Computed values

Crystal  Space group  Method  Heat of formation [eV per atom]
Na$_8$Ag$_2$Hg$_2$S$_7$  Fmm2  r2SCAN meta-GGA  -0.8